First-principles data

gaseous YCp2, name: bis(cyclopentadienyl)yttrium
functional: binary-encounter-Bethe (BEB) theory on G0W0 levels//ωB97X-D3(BJ)
remark: not checked against measurements
total electron ionization cross section at 8 eV: 1.75 Å²
total electron ionization cross section at 10 eV: 3.40 Å²
total electron ionization cross section at 12 eV: 5.41 Å²
total electron ionization cross section at 15 eV: 8.93 Å²
total electron ionization cross section at 20 eV: 15.0 Å²
total electron ionization cross section at 30 eV: 23.2 Å²

amorphous In-Ga-Zn oxide (In:Ga:Zn = 1:4:1), O atom (bonded to 3 Ga; 2.69 Å from the defect) at an O vacancy holding one H (charge +1; as H on metal; the missing O was bonded to 1 In, 2 Ga and 1 Zn; nearest metals Ga at 1.8 Å, Zn at 2.1 Å, Ga at 2.3 Å, In at 2.4 Å and Ga at 3.5 Å)
functional: DFT (r2SCAN)
remark: such values missed their lab check; a learned potential made the glass
¹⁷O quadrupole coupling constant (C_Q): 4.89 MHz
ηQ: 0.67

wurtzite AlN (space group P63mc), O on N's site next to Zr on Al's site, charge -1, spin 1/2, about Cs symmetry, nucleus: O with 3 Al at 1.78 to 1.96 Å and 1 Zr at 2.11 Å, part of the defect, 2.11 Å from the atom with the most spin
functional: r2SCAN on HSE06 geometries
remark: in a test radical the isotropic part was over 25% off the all-electron value
isotropic hyperfine parameter a for ¹⁷O: 5.91 MHz
axial component of the ¹⁷O hyperfine tensor, (A∥ − A_iso)/2: -1.94 MHz

reaction TiCpCl3* → Ti(cyclo[CCHCHCHCH])Cl3* + H* on Si-terminated C54-TiSi2(111) precovered with 8.8 Si per nm², 1.36 nm² surface supercell
functional: RPBE//rev-vdW-DF2
remark: the barrier may be far too high, as the top wasn't joined to the reactant; no saddle, as the path falls straight to the products
maximum energy along the proposed reaction path, relative to the gas-phase reactant: 1.70 eV

ZrHfO₄ (space group Pc), V_{O}-Sc_{Hf} complex, chemically ordered alloy, most stable configuration at every charge state
functional: hybrid DFT (HSE06)
remark: the supercell may bias an open shell's anisotropy; not checked against measurements
biaxial strain coefficient of the formation energy, (001) plane, tensile strain positive, charge state q = 0: 39 meV/%
formation energy change per unit tensile strain under [100] uniaxial stress, defect charge 0: 24 meV/%

reaction Ni(cyclo[C(CHCH3)CHCHCHCH])(EtCp)* → Ni(EtCp)* + cyclo[C(CHCH3)CHCHCHCH]* on Ni/Si-terminated NiSi(010) (axes b < a < c)
functional: harmonic transition-state theory on rev-vdW-DF2
remark: this method missed its lab check on barriers; an adsorbate's ring lies on the surface, and has nearly left its metal; the surface itself rearranges
log₁₀ of the forward rate constant kf (s⁻¹) at 200 °C: 10.4
log₁₀ of the forward rate constant kf (s⁻¹) at 300 °C: 11.1
log₁₀ of the forward rate constant kf (s⁻¹) at 400 °C: 11.6

α-cristobalite SiO₂(101) surface with 4.9 single silanol groups per nm², band of the Hf-O stretch of O bonded to Hf and Mg (mixed with the Mg-O stretch of O bonded to Hf and Mg; one mode per cell) at the reacting site after the step Mg-O-H* + HfCl4 → Mg-O-HfCl3* + HCl (earlier: MgCp2 binds at O-H and loses Cp as CpH, then H2O replaces the grafted group's Cp with OH, releasing CpH), 1.6 nm² supercell
functional: DFT (PBEsol)
remark: not checked against measurements; the product may have lower forms
integrated IR absorption intensity per cell, polarised along the surface normal: 93 km/mol

monoclinic ZrO2 (space group P21/c), Cl on O's site next to Nb on Zr's site, charge 0, spin 1, on the O site with 3 Zr at a mean 2.09 Å, about C1 symmetry, nucleus: O with 2 Zr at 2.04 to 2.08 Å and 1 Nb at 2.16 Å, 2.16 Å from the atom with the most spin
functional: hybrid DFT (HSE06)
¹⁷O HFC principal value Aii (lowest in magnitude): -0.36 MHz
principal component of A(¹⁷O) with the second-largest magnitude: 2.48 MHz
oxygen-17 hyperfine interaction tensor eigenvalue farthest from zero: 5.18 MHz
A_iso^core(¹⁷O): 0.86 MHz

SiMe3Cl adsorbed on bare Si(111), with adatoms and rest atoms (2×2), 0.65 intact molecules per nm²
functional: ωB97M-V//r2SCAN+rVV10
remark: the same calculation in r2SCAN+rVV10 missed its lab check; at best metastable, as a reacted form is lower in r2SCAN+rVV10
adsorption energy (negative if bound): -0.59 eV

the reaction Ir(MeCp)(cod)* + O* → Ir(MeCp)* + cyclo[CH(O)CH2CH2CHCHCH2CH2CH]* on Ir(211), cod: 1,5-cyclooctadiene
functional: harmonic transition-state theory on RPBE//rev-vdW-DF2
remark: an adsorbate's ring lies on the surface, and has nearly left its metal; a much lower path may exist
log10 k_fwd (s⁻¹ per site, unit coverages) at 200 °C: -13.5
log10 k_fwd (s⁻¹ per site, unit coverages) at 300 °C: -8.6
log10 k_fwd (s⁻¹ per site, unit coverages) at 400 °C: -5.1

m-HfO₂, Cuᵢ-In_{Hf} complex, charge -1, spin 1/2, about C1 symmetry, nucleus: Hf with 7 O at 2.04 to 2.28 Å, 4.36 Å from the atom with the most spin
functional: r2SCAN on HSE06 geometries
remark: hardly checked against measurements for such a metal; this charge is never the stable one; the orbital term is left out, and may be large; the isotropic part lacks core polarization
¹⁷⁷Hf isotropic hyperfine parameter a_iso: 38.7 MHz
axial part (A∥ − A_iso)/2 of the ¹⁷⁷Hf hyperfine tensor: 1.05 MHz

gas-phase Ga(C₂H₅)F₂···Zn(C₂H₅)₂ adduct formed prior to ligand exchange to Ga(C₂H₅)₂F and Zn(C₂H₅)F, multiplicity = 1
functional: ωB97X-D3(BJ)
relative entropy at 298 K and 1 bar (vs. separated reactants): -182.5 J/(mol K)
d(Ga–C) of the additional bond between the reactants: 2.60 Å
bond order (Mayer) of the additional Ga···C bonding interaction between the reactants: 0.17
sum of Hirshfeld charges on the atoms of the first reactant: -0.02 e

pristine (010) surface of β-Ga₂O₃, ordered monolayer of the carboxylic acid C5H10O2 (R-COOH → RCOO* + H*, R = butyl, H* on a surface anion)
functional: rev-vdW-DF2
remark: not checked against measurements; the uncoated surface has a lower, rebuilt form; a small difference, which magnifies errors
incremental reaction energy per added molecule (1.46 → 2.91 nm⁻², negative if exothermic): -2.3 eV
incremental reaction energy per added molecule (2.91 → 4.37 nm⁻², negative if exothermic): -2.1 eV

hydroxylated wurtzite ZnO(101̄0) with 3.0 singly coordinated (terminal) OH, 3.0 bridging OH and 3.0 H₂O per nm², reaction O-H* + Ti(OiPr)4 → O-Ti(OiPr)3* + iPrOH (first ligand exchange), surface cell area 1.34 nm²
functional: rev-vdW-DF2//r2SCAN+rVV10
remark: r2SCAN+rVV10 missed its lab check on barriers; the path ends above the lowest product, and the step's own rise may be far lower
overall energy barrier including desorption (largest rise from any state to a later one): 1.29 eV

the reaction CH3CH2I* → CH2CH2I* + H* on Mo(110) precovered with 4.5 N(CH3)2 per nm², 1.12 nm² cell
functional: rev-vdW-DF2
remark: this method missed its lab check on clean surfaces' barriers; the program warned about an electronic state; the layer rearranges into a higher form than its reference, and a lower one may exist; a lower path, on which other bonds change too, may exist; a reactant or product has no intact minimum
energy barrier for the surface reaction from the adsorbed initial state: 1.04 eV

SiO₂ on (110)-oriented Si, Si atom (bonded to 3 O at 1.62 to 1.65 Å and 1 Si at 2.43 Å; 1.4 Å from the defect's centre; 4.4 Å into the amorphous SiO2 from the interface) at an O vacancy (charge 0; 3.4 Å into the amorphous SiO2 from the interface) in a stack
functional: HSE06 ΔSCF
remark: atoms' shifts narrowly missed their lab check; one small model of the interface; the frozen core made Si's shifts 12% too large in test molecules; includes this model's interface dipole
ΔBE(Si 2p) vs. the interior mean of defect-free Si: 3.22 eV

m-HfO₂(001)/a-SiO₂ heterostructure, Hf atom (bonded to 6 O at 1.90 to 2.42 Å; 2.1 Å from the defect's centre; 1.5 Å into the monoclinic HfO2 from the interface) at an O vacancy (charge 0; 3.4 Å into the monoclinic HfO2 from the interface) in a stack
functional: HSE06 ΔSCF
remark: atoms' shifts narrowly missed their lab check; one small model of the interface; the frozen core made Hf's shifts 21% too large in test molecules
Hf 4f binding energy shift with respect to the average peak position within the monoclinic HfO₂ without the defect: -0.99 eV

Si–N bond cleavage by aqueous HF₂⁻ in the silicon nitride cluster model Si(NH₂)₂(OH)-NHSiH₃, extra explicit waters: 4, etchant: 1 M, mechanism: associative
functional: B3LYP-D4/C-PCM
remark: this method missed its lab check; probably overstates the barrier, as another protonated group would leave first; ωB97M-V's Si-N barriers are far below those from measured etch rates
increase in Gibbs energy at 25 °C across the pair of points setting the barrier in ωB97M-V: 62.8 kJ/mol

interstitial-type O defect near the boundary of non-crystalline HfO₂ on non-crystalline InGa₃Zn₂O₈, 0.4 Å into the amorphous InGa3Zn2O8 from interface 2, bonded to 1 Ga + 1 Hf + 1 O at charge 0, bonded to 1 Ga + 2 Hf + 1 Zn at charge -2
functional: DFT (r2SCAN)
remark: one site in one model; shallow levels aren't counted
lowest-formation-energy charge state with the Fermi level at the valence band edge of amorphous InGa₃Zn₂O₈: 0.00 e
most stable charge state when EF lies at the CBM of a-InGa₃Zn₂O₈: -2 e

first-order saddle point on the gas-phase ligand-exchange pathway from MoO₂Br₂ + In(CH₃)₃ to MoO₂(CH₃)Br + In(CH₃)₂Br, S = 0 pathway
functional: ωB97X-D3(BJ)
modulus of the imaginary frequency ω‡: 64 cm-1
d(O–In) of the additional bond between the reactants: 2.41 Å
bond order (Mayer) of the additional O···In bonding interaction between the reactants: 0.14
sum of Hirshfeld charges on the atoms of the first reactant: 0.10 e

CuAu-type GaInAs₂, V_{As}-S_{As} complex, net charge 0 e, In/Ga ordering on alternate (001) planes, unlike the near-random real alloy
functional: DFT (r2SCAN)
remark: such values missed their lab check, which had only other elements; one k-point can split like atoms by about 0.3 eV
Ga 2p EB(defective) − EB(pristine) in the initial-state picture for an atom 4.5 Å from the defect centre: 0.24 eV
In 3d EB(defective) − EB(pristine) in the initial-state picture for an atom 4.6 Å from the defect centre: -0.18 eV
In 3d EB(defective) − EB(pristine) in the initial-state picture for an atom 4.7 Å from the defect centre: 0.16 eV

β-Si3N4 (space group P63/m), B on Si's site next to O on N's site, on the N site with 3 Si neighbours at a mean 1.73 Å, net spin 0 μB at charge 0 and 1 μB at charge -1
functional: hybrid DFT (HSE06)
remark: one charge is never the lowest (negative U)
generalized coordinate change ΔQ, charge states 0/-1: 1.35 amu^½ Å
largest shift in atomic position between the relaxed 0 and -1 charge states: 0.34 Å

Ca/Ge co-substituted wurtzite GaN with cation-site fractions of 4.17% Ca and 4.17% Ge, 0 GPa, one Ga₄₄Ca₂Ge₂N₄₈ quasirandom supercell, lowest of the unconstrained ferroelectric switching paths found, 48 formula units
functional: DFT (PBEsol)
remark: not checked against measurements
switching barrier Eb: 104.3 meV per formula unit

an SnS-type monolayer of SnS, at +4% strain along the armchair axis with the other axis held, in a form that is relaxed from a start with the two planes slid opposite ways, and the metals close together between the chalcogens, on the polar form's lattice
functional: DFT (PBEsol)
remark: not checked against measurements
relative energy E_rel with the polar configuration as reference: 332.84 meV per 4-atom cell